Simulation summary

Formula	Symmetry	Case	Method	Remark	Surface energy σ [J m-2]
Sr₆Sb₃O (131)	Cmc2₁, no. 36	-	r2SCAN+rVV10	-	0.53
CaScSbTe (202̄1)	P6₃mc, no. 186	-	r2SCAN+rVV10	may be polar	0.81
Ag₃Pb₂Cl₇ (311)	Cmc2₁, no. 36	-	r2SCAN+rVV10	-	0.31
CaMg₄Au₂ (201)	P4₂/mnm, no. 136	-	r2SCAN	-	0.88
SnGe₂O₆ (110)	P4₂/mnm, no. 136	-	r2SCAN	-	1.13
Fe₄Ni₅ (100)	I4/mmm, no. 139	-	r2SCAN	-	2.47
NdPtIn	P-62m	(20-21) surface	r2SCAN	-	1.13
Dy₃CuO (010)	Cmcm, no. 63	-	r2SCAN	-	1.21
Li₃Ir (010)	Pnma, no. 62	-	r2SCAN	-	0.58
Sr₂V₃O₉ (111̄)	Cc, no. 9	-	r2SCAN	perhaps lowered by a distortion	0.76
tetragonal γ-lithium aluminium oxide (103)	-	-	r2SCAN	-	1.60
K₃In₄Bi₄ (001)	C2/m, no. 12	-	r2SCAN+rVV10	-	0.25
HfSnO₄ (111̄)	P2/c, no. 13	-	r2SCAN	-	1.47
LiCa₃Ga₃ (100)	C2/m, no. 12	-	PBEsol	-	0.73
HfZr	P-6m2	(21-30) surface	r2SCAN	-	2.12
Cd3Te2S	Cc	(22-1) surface	r2SCAN+rVV10	-	0.52
Li4Ni3Ti3O7(TeO6)(TeO3)	Cm	(001) surface	r2SCAN	-	0.54
Tm₂Zn₁₇ (011̄2)	R3̄m, no. 166	-	r2SCAN	-	1.29
BaAlGeF (101)	P4/nmm, no. 129	-	r2SCAN	-	0.64
CuPt-ordered InGaSb₂ (011̄5)	-	-	r2SCAN	-	0.59
Ba₂Zr₇O₁₆ (112̄3)	R3̄, no. 148	-	r2SCAN	-	0.84
Ba₃IrN₃ (101̄0)	P6₃/m, no. 176	-	r2SCAN	-	0.54
Zn2Sn2SbAs3	C2	(31-1) surface	r2SCAN+rVV10	-	0.74
CoOs₃ (001)	Pmmm, no. 47	-	r2SCAN	-	1.27